Calculated properties

According to GGA-PBEsol, cubic SrCa$_3$O$_4$ in Pm-3m, #221 (under biaxial strain of +3% in the (001) plane, other dimensions fixed) has a computed band gap of 3.13 eV.